amorphous In-Zn oxide (In:Zn = 1:3), In atom (bonded to 5 O; 2.78 Å from the defect) at an O vacancy holding two H (charge 0; as two H on metals; the missing O was bonded to 3 In and 1 Zn; nearest metals In at 2.1 Å, Zn at 2.1 Å, In at 2.2 Å, In at 2.6 Å and Zn at 2.9 Å)
functional: r²SCAN
remark: not checked against measurements; a learned potential made the glass; with the core hole its sign may differ
In 1s BE shift (initial state only) vs. mean In BE of the defect-free film: 0.35 eV
In 1s BE shift (initial state only, same atom, defective minus pristine): 0.04 eV

amorphous indium-gallium oxide (3:1 In:Ga), In atom (bonded to 5 O; to 6 O without the defect; 2.22 Å from the defect) at an O vacancy (charge +2; the missing O was bonded to 4 In; nearest metals In at 2.0 Å, In at 2.2 Å, In at 2.3 Å, In at 3.0 Å and Ga at 3.2 Å)
functional: r²SCAN
remark: not checked against measurements; a learned potential made the glass; without the cell's charged background, about 0.2 eV higher per unit of positive charge; with the core hole its sign may differ
In 1s BE shift (initial state only) vs. mean In BE of the defect-free film: -0.09 eV
In 1s BE shift (initial state only, same atom, defective minus pristine): 0.70 eV